Calculated properties

PBEsol+DMFT at 600 K with a fixed double counting, paramagnetic run on GaCo₅Mn₄ [R3̄m, No. 166], double counting: fixed, bands: pbesol, kelvin: 600 finished: DMFT bandgap E_g in the PM phase = 0.0 eV, largest long-time local moment (z component, paramagnetic DMFT) = 3.37 μ_B, max. local √⟨m_z²⟩ (DMFT) = 3.57 μ_B
HSE run on CaLi₂I₄ [C2/m, No. 12] finished: computed bandgap energy = 4.9 eV
HSE run on VHfF₆ [Fm3̄m, No. 225] finished: computed E_g^dir = 4.10 eV, mass density = 4.20 g/cc
r²SCAN run on sodium metaphosphate [P1̄, No. 2] finished: shear modulus = 28 GPa, Young's modulus (Y) = 70 GPa
r²SCAN run on Sc2CoIn [P4/mmm] finished: mass density = 5.73 g/cc, formation energy with respect to competing phases = -9 meV per atom, energy of cohesion = 4.26 eV atom⁻¹, N(E_F) = 0.44 per eV per atom
r2SCAN+U run on WO₅P [C2/c, No. 15] finished: net spin moment = 0.0 μB per atom
r²SCAN run on AuRh₃Mg₄ [I4/mmm, No. 139], (116) surface plane finished: workfunction = 4.1 eV
r²SCAN run on ThRhSb [F-43m] finished: incompressibility = 120 GPa
r²SCAN run on In₈IrCa₂ [P4/mmm, No. 123] finished: shear modulus = 33 GPa, Young's modulus (Y) = 82 GPa
optB86b-vdW run on CuTiSiAs [P4/nmm, No. 129] finished: atomic volume = 15 Å3/atom
r²SCAN run on MnSr₂O₄ [I4/mmm, No. 139] finished: mass density = 5.47 g/cc, formation energy with respect to competing phases = -5 meV per atom, energy of cohesion = 5.37 eV atom⁻¹
derived from G₀W₀@HSE06 run on Ta₃ZrLaO₁₁ [P6₃22, No. 182], start: HSE06 finished: G₀W₀ quasiparticle gap opening relative to HSE06 = 0.77 eV
GGA-PBEsol run on Fe₃B₂ [P4/mbm, No. 127], (201) surface plane finished: workfunction = 5.2 eV
r²SCAN run on V₃ZrC [Pnma, No. 62] finished: incompressibility = 191 GPa
diffusion Monte Carlo on cohesion (with LDA's fixed nodes, against r2SCAN) run on tetragonal SrC2 [I4/mmm] finished: DMC correction to the cohesive energy = -0.02 eV atom⁻¹
HSE run on V₂SrO₅ [Pmmn, No. 59] finished: atomic volume = 13 Å3/atom
r2SCAN+U, quasi-harmonic to first order run on Li2VF5 [C2/c] finished: directionally averaged coefficient of linear thermal expansion α_L at 300 K from r2SCAN+U = 26.2 ppm/K, average Grüneisen parameter at 300 K (r2SCAN+U) = 1.32, αK_T at 300 K from r²SCAN+U = 4.23 MPa/K, coefficient of linear thermal expansion (CLTE) in the a direction at 300 K calculated with r²SCAN+U = 39.2 ppm/K, b-axis thermal expansion coefficient at 300 K (r2SCAN+U) = 17.7 ppm/K, coefficient of linear thermal expansion (CLTE) in the c direction at 300 K from r2SCAN with a Hubbard U correction = 24.5 ppm/K
GGA-PBEsol run on V₅Ti [C2/m, No. 12], (010) surface plane finished: specific surface energy = 2.5 J m⁻²
r2SCAN+rVV10 run on GaInO₃ II finished: net spin moment = 0.0 μB per atom
G0W0 with the Bethe-Salpeter equation (from r2SCAN) run on Sr₂TeF₂ [I4/mmm, No. 139] (remark: estimated for the indirect exciton, with the direct one at 4.15 eV) finished: computed optical bandgap at the G0W0/BSE level = 3.76 eV
r²SCAN run on UMg3Ni8 [R3m], no spin finished: ΔE_f = -0.2 eV atom⁻¹
the RPA on the volume (on r2SCAN's orbitals) run on AgIn3As2Se2 [P-4m2] finished: V_RPA = 28.02 Å3/atom
r²SCAN run on Pd₁₅Mg₄Y [P4/mmm, No. 123] finished: net spin moment = 0.0 μB per atom
r2SCAN+rVV10 run on LiAlTe2 [I-42d] finished: incompressibility = 32 GPa